DFT results

Within r2SCAN meta-GGA, CsPt₂Se₃ in R-3m, #166 is found to have a clamped-ion permittivity ε∞ computed with the r2SCAN functional of 8.38.
Within r2SCAN+rVV10, Cs₂HfBi₂ in Ibam, #72 is found to have a magnetic moment of 0.00 μB/atom.
L21 Ni₂NbSn was studied in r2SCAN meta-GGA, where its modulus of rigidity (G) equals 47 GPa and its elastic modulus equals 129 GPa.
Within r2SCAN meta-GGA, LiBF₄ in I4₁/amd, #141 is found to have a magnetic moment of 0.00 μB/atom.
InAlF₄ in P4/mbm, #127 was studied in r2SCAN+rVV10, where its ρ_calc equals 4.50 g/cm^3, its formation energy with respect to competing phases equals 42 meV/atom and its cohesive energy (E_coh) equals 4.85 eV/atom.
AgLuAu₂F₆ in P-1, #2 was studied in r2SCAN meta-GGA, where its atomic volume equals 19.6 Å^3/atom.
GdBrCl in R3m, #160 was studied in r2SCAN+rVV10, where its ρ_calc equals 5.42 g/cm^3 and its cohesive energy (E_coh) equals 4.56 eV/atom.
BaAu2P4 in C222 was studied in r2SCAN meta-GGA, where its calculated energy band gap equals 0.53 eV.
KMn₂CuAs₂ in I4/mmm, #139 was studied in r2SCAN meta-GGA, where its ρ_calc equals 4.36 g/cm^3 and its cohesive energy (E_coh) equals 3.26 eV/atom.
Hf₂TaO₆Br in Cmcm, #63 was studied in r2SCAN+rVV10, where its magnetic moment equals 0.00 μB/atom.
When CuAlSe2 (I-42d) is measured, the band gap is 2.7 eV (chalcopyrite, 298 K) and the density is 4.7 g/cm³ (chalcopyrite). Within HSEsol, chalcopyrite CuAlSe2 in I-42d is found to have a calculated Eg (direct) of 2.29 eV, a ρ_calc of 4.85 g/cm^3 and a formation energy with respect to competing phases of -80 meV/atom.
LaWN₃ in R-3c, #167 (without spin polarization) was studied in r2SCAN meta-GGA, where its modulus of rigidity (G) equals 76 GPa and its elastic modulus equals 206 GPa.
IOF in P2₁2₁2₁, #19 was studied in r2SCAN+rVV10, where its calculated Eg (direct) equals 2.05 eV.
Within r2SCAN+rVV10, NdSeS in Immm is found to have a ρ_calc of 5.43 g/cm^3 and a formation energy with respect to competing phases of 32 meV/atom.
Within r2SCAN meta-GGA, CoBeSi in Cmcm, #63 is found to have an atomic volume of 9.8 Å^3/atom.
NaGaS₂ in I-42d, #122 was studied in r2SCAN meta-GGA, where its ρ_calc equals 2.86 g/cm^3, its formation energy with respect to competing phases equals -32 meV/atom and its cohesive energy (E_coh) equals 3.59 eV/atom.
Within r2SCAN meta-GGA, CaCu₃Co₄O₁₂ in Immm, #71 (remark: the magnetic order is undecided) is found to have a maximum local magnetic moment of 0.53 μB, a magnetic polarization J of 0.06 T, an absolute spin polarisation at the Fermi level of 98 % and a lowest energy among non-FM spin configurations, referenced to FM of -1 meV per magnetic atom.
Within DFT (PBE), Na₂CaPbO₄ in P2/c, #13 is found to have an atomic volume of 14.0 Å^3/atom.
Within r2SCAN meta-GGA, Sr₂CuCoO₄ in Pmmm, #47 is found to have a ρ_calc of 5.65 g/cm^3, a formation energy with respect to competing phases of 84 meV/atom and a cohesive energy (E_coh) of 4.93 eV/atom.
Within HSEsol, Cs₃Sr₂H₇ in I4/mmm, #139 is found to have a calculated Eg (direct) of 3.61 eV, a ρ_calc of 3.36 g/cm^3 and a formation energy with respect to competing phases of 29 meV/atom.
BaCaTi2O6 in Fm-3m was studied in r2SCAN meta-GGA, where its atomic volume equals 12.1 Å^3/atom.
Within r2SCAN+U, CaNi(SeO₃)₂ in P2₁/c, #14 (remark: the magnetic order is undecided) is found to have a magnetic moment of 0.20 μB/atom.
YNi₅ in F-43m, #216 was studied in DFT (PBE), where its maximum local magnetic moment equals 0.58 μB, its magnetic polarization J equals 0.24 T, its absolute spin polarisation at the Fermi level equals 40 % and its lowest energy among non-FM spin configurations, referenced to FM equals 3 meV per magnetic atom.
Within r2SCAN+U, Fe2OCl2 in Fddd is found to have a magnetic moment of 0.00 μB/atom.
La₂NH₃ in P-3m1, #164 was studied in r2SCANh, where its calculated Eg (direct) equals 1.98 eV, its ρ_calc equals 6.18 g/cm^3 and its formation energy with respect to competing phases equals 9 meV/atom.
CoPd2Te4 in C2/m was studied in r2SCAN meta-GGA, where its magnetic moment equals 0.00 μB/atom.
Within r2SCAN meta-GGA, Gd₃Co₁₃Ni₂ in P6/mmm, #191 is found to have a magnetic moment of 0.00 μB/atom.
Within r2SCAN meta-GGA, Lu3Ni2AgAl3 in P-62m (no spin) is found to have an atomic volume of 18.1 Å^3/atom.
Cs₆AsBr₂Cl in P2₁/c, #14 was studied in r2SCAN+rVV10, where its magnetic moment equals 0.00 μB/atom.
CsAuUTe₃ in Cmcm, #63 was studied in HSE06 hybrid DFT, where its calculated energy band gap equals 1.23 eV.
Measurements on BN (P63/mmc) find a band gap of 5.8 eV (hexagonal, 298 K). BN in P6₃/mmc, #194 was studied in an optimally tuned hybrid, where its calculated energy band gap equals 5.86 eV.
Within r2SCAN+U, CuFeF₆ in P2/c, #13 is found to have a maximum local magnetic moment of 4.02 μB, a magnetic polarization J of 0.00 T and a lowest energy among non-FM spin configurations, referenced to FM of -181 meV per magnetic atom.